{"compound": "WHfLi2O6", "space_group": "R3, #146", "system": "+3.6% uniaxial deformation along [0001], cell otherwise fixed", "method": "PBE", "calculated direct gap E_g,dir [eV]": 3.020}
{"compound": "YLaO3", "space_group": "P3m1, #156", "system": "uniaxially strained by +1% along [11-20]", "method": "HSE06@PBE", "calculated direct gap E_g,dir [eV]": 6.307}